Ba5Mn3O12 in R-3m was studied in r²SCAN+U, where its total magnetic moment per atom equals 0.0 μ_B/atom.

Within DFT (r2SCAN), ThHfPt2 in P21/m is found to have a total magnetic moment per atom of 0.0 μ_B/atom.

Within DFT (r2SCAN), CuTaS2 in P63mc is found to have a total magnetic moment per atom of 0.0 μ_B/atom.

Within DFT (r2SCAN), Mg3O(CN2)2 in P-3m1 is found to have a total magnetic moment per atom of 0.0 μ_B/atom.

BaThPb2 in Fm-3m was studied in r²SCAN+rVV10, where its total magnetic moment per atom equals 0.0 μ_B/atom.

Within DFT (r2SCAN), Ti6MoIr in I4/mmm is found to have a total magnetic moment per atom of 0.0 μ_B/atom.

Within DFT (PBE), NiAs-type VP in P63/mmc is found to have a total magnetic moment per atom of 0.0 μ_B/atom.

TlBeF3 in P-62m was studied in r²SCAN+rVV10, where its total magnetic moment per atom equals 0.0 μ_B/atom.

Within DFT (r2SCAN), K5Ba2MnSi2 in Amm2 is found to have a total magnetic moment per atom of 0.0 μ_B/atom.

MgV2O4 in P21/c was studied in r²SCAN+U, where its total magnetic moment per atom equals 0.0 μ_B/atom.

YMnGe in Pnma was studied in DFT (r2SCAN), where its total magnetic moment per atom equals 0.0 μ_B/atom.

Within r²SCAN+rVV10, NH4HCO2 in Pc is found to have a total magnetic moment per atom of 0.0 μ_B/atom.

Ti3N4 in C2/m was studied in DFT (r2SCAN), where its total magnetic moment per atom equals 0.0 μ_B/atom.

Within DFT (r2SCAN), ScCuBeP2 in P3m1 is found to have a total magnetic moment per atom of 0.0 μ_B/atom.

Within DFT (r2SCAN), NbOsSb in F-43m is found to have a total magnetic moment per atom of 0.0 μ_B/atom.

CrRuO4 in P2/c was studied in PBE+U, where its total magnetic moment per atom equals 0.0 μ_B/atom.

CsRbMnF6 in F-43m was studied in r²SCAN+U (remark: the magnetic order is undecided), where its total magnetic moment per atom equals 0.3 μ_B/atom.

marcasite OsN2 was studied in DFT (r2SCAN), where its total magnetic moment per atom equals 0.0 μ_B/atom.

Within DFT (r2SCAN), Cs2LiLuBi2 in P-4m2 is found to have a total magnetic moment per atom of 0.0 μ_B/atom.

Cs4SnF6 in Imm2 was studied in r²SCAN+rVV10, where its total magnetic moment per atom equals 0.0 μ_B/atom.

Na3BiO4 in P2/c was studied in DFT (PBE), where its total magnetic moment per atom equals 0.0 μ_B/atom.

Within DFT (r2SCAN), Cs3Co2(ClO4)Cl6 in Cmm2 (remark: the magnetic order is undecided) is found to have a total magnetic moment per atom of 0.4 μ_B/atom.

HfAs in Fm-3m was studied in DFT (PBE), where its total magnetic moment per atom equals 0.0 μ_B/atom.

Within DFT (r2SCAN), V4C2N in P63/mmc is found to have a total magnetic moment per atom of 0.0 μ_B/atom.

Np2Ir3Al in P63/mmc was studied in DFT (r2SCAN), where its total magnetic moment per atom equals 0.0 μ_B/atom.

Li2MgGe in P4/mmm was studied in DFT (r2SCAN), where its total magnetic moment per atom equals 0.0 μ_B/atom.

Within DFT (r2SCAN), RbBe4Sb3 in R-3m is found to have a total magnetic moment per atom of 0.0 μ_B/atom.

Cs2PtSe4 in C2/m was studied in r²SCAN+rVV10, where its total magnetic moment per atom equals 0.0 μ_B/atom.

ScCuSi in P63/mmc was studied in DFT (r2SCAN), where its total magnetic moment per atom equals 0.0 μ_B/atom.

Within r²SCAN+rVV10, Be2HCl3 in C2 is found to have a total magnetic moment per atom of 0.0 μ_B/atom.

Within r²SCAN+U, BaLa3Cr3TiO12 in Pmmm is found to have a total magnetic moment per atom of 0.0 μ_B/atom.

Within r²SCAN+rVV10, AsTeI in P3m1 is found to have a total magnetic moment per atom of 0.0 μ_B/atom.